Task: estimate the PBEsol result for VRu5Co4 intermetallic (space group P4/mmm, tetragonal).
Answer: formation energy per atom 0.20 eV atom⁻¹